Computed values

CrFeGe in P-62m by PBE+rVV10L -> mean density of states in a window of roughly ±0.2 eV centred on EF 0.819 states/eV per atom, spin polarisation near the Fermi level 65.64 %, maximum atom-resolved spin moment 1.915 μ_B
Mo₂Co in Fm-3m by DFT-PBEsol -> mean density of states in a window of roughly ±0.2 eV centred on EF 1.300 states/eV per atom
TaW6 in C2/m, -2.4% biaxial strain in the (001) plane by DFT (r2SCAN) (remark: doubtful: the k-mesh, or the interpolation on it, may be too coarse) -> mean density of states in a window of roughly ±0.2 eV centred on EF 0.373 states/eV per atom
hexagonal close-packed Re by DFT (r2SCAN) (remark: doubtful) -> mean density of states in a window of roughly ±0.2 eV centred on EF 0.802 states/eV per atom
Ni₃Cu₃Sn₂ in Pmm2, ε_biax = +3% in the (100) plane by DFT (r2SCAN) -> mean density of states in a window of roughly ±0.2 eV centred on EF 0.514 states/eV per atom, energy relative to the unstrained structure 14.96 meV/atom, ⟨σ∥⟩ (tension positive) 5.827 GPa
TiTaNbN₃ in P3m1 by BLYP -> mean density of states in a window of roughly ±0.2 eV centred on EF 0.437 states/eV per atom
MoReS3Se in P3m1, +3% biaxial strain in the (0001) plane, other dimensions held by optB88-vdW -> mean density of states in a window of roughly ±0.2 eV centred on EF 0.593 states/eV per atom
TaNbO4 in Cmmm by WC -> mean density of states in a window of roughly ±0.2 eV centred on EF 0.485 states/eV per atom
α-NiS, initial structure: P63mc by RPBE -> mean density of states in a window of roughly ±0.2 eV centred on EF 0.685 states/eV per atom, Fermi-surface average of vF 3.238 10⁵ m/s
WRu₃ in P6₃/mmc by DFT-PBEsol -> mean density of states in a window of roughly ±0.2 eV centred on EF 1.019 states/eV per atom
RuCu in Cmmm by DFT (LDA) -> mean density of states in a window of roughly ±0.2 eV centred on EF 1.244 states/eV per atom, Fermi-surface average of vF 3.709 10⁵ m/s
Li₄CuAsF₃ in P6/mmm, shear strain of +3.6% between the [0001] and [11-20] directions by DFT-PBEsol -> mean density of states in a window of roughly ±0.2 eV centred on EF 0.448 states/eV per atom, energy relative to the unstrained structure 0.142 meV/atom, σ_shear 0.104 GPa
EuSrSeTe in R3m by DFT-PBE (remark: doubtful) -> mean density of states in a window of roughly ±0.2 eV centred on EF 0.456 states/eV per atom, spin polarisation near the Fermi level 85.05 %
CoCuSi₂ in Pmc2₁, biaxially strained by +2% in the (001) plane, cell otherwise fixed by WC -> mean density of states in a window of roughly ±0.2 eV centred on EF 0.328 states/eV per atom
L10 MnPd by DFT-PBE (remark: not the ground state) -> mean density of states in a window of roughly ±0.2 eV centred on EF 0.384 states/eV per atom, Fermi-surface average of vF 6.309 10⁵ m/s, spin polarisation near the Fermi level -34.20 %, maximum atom-resolved spin moment 3.936 μ_B; vs experiment: MnPd (CuAuI type, P4/mmm): ordered moment 4.4 μB (for Mn, 298 K, neutron diffraction)
La₂AgCuSb₄ in P-4m2 by LAK -> mean density of states in a window of roughly ±0.2 eV centred on EF 0.253 states/eV per atom
Ba₂PbNbO₆ in P4/mmm by r2SCAN+rVV10 -> mean density of states in a window of roughly ±0.2 eV centred on EF 0.055 states/eV per atom
TiN in P-6m2, in the WN lattice by DFT-PBE -> mean density of states in a window of roughly ±0.2 eV centred on EF 0.503 states/eV per atom, Fermi-surface average of vF 2.860 10⁵ m/s, spin polarisation near the Fermi level 31.81 %, maximum atom-resolved spin moment 0.473 μ_B
Ag₂Cd in I4/mmm, biaxially strained by +1.5% in the (001) plane, cell otherwise fixed by DFT-PBEsol -> mean density of states in a window of roughly ±0.2 eV centred on EF 0.291 states/eV per atom, energy relative to the unstrained structure 4.784 meV/atom, ⟨σ∥⟩ (tension positive) 2.960 GPa
Fe₇Co in P2/m, ε_biax = +1.6% in the (100) plane by DFT-PBEsol -> mean density of states in a window of roughly ±0.2 eV centred on EF 0.708 states/eV per atom, spin polarisation near the Fermi level 5.61 %, maximum atom-resolved spin moment 2.541 μ_B
CoFe3B4 in Pm by DFT-PBEsol -> mean density of states in a window of roughly ±0.2 eV centred on EF 0.702 states/eV per atom, spin polarisation near the Fermi level -72.57 %, maximum atom-resolved spin moment 1.245 μ_B
Ba₂ZrTaO₆ in P4/mmm by LAK -> mean density of states in a window of roughly ±0.2 eV centred on EF 0.192 states/eV per atom
AgCu₂Sn in R-3m, under an applied pressure of 4.5 GPa by LDA (VWN) -> mean density of states in a window of roughly ±0.2 eV centred on EF 0.226 states/eV per atom
ZnGeO₃ in Cm by DFT-PBE (remark: doubtful) -> mean density of states in a window of roughly ±0.2 eV centred on EF 0.029 states/eV per atom